{"formula": "GaN", "case": "Sn_Ga–V_Ga complex, charge -1, spin 1/2, about C1 symmetry, nucleus: N with 4 Ga at 1.94 to 1.96 Å, 2.97 Å from the atom with the most spin, the higher in isotropic coupling's size of 2 such", "xc": "DD-PBE0 on HSE06 geometries", "¹⁴N isotropic hyperfine coupling constant [MHz]": 4.83, "nitrogen-14 anisotropic hyperfine parameter (A∥ − a)/2 [MHz]": 2.18, "¹⁴N quadrupole coupling constant e²qQ/h [MHz]": -0.06, "site spin magnetisation (Voronoi-cell integration) [electrons]": 0.038}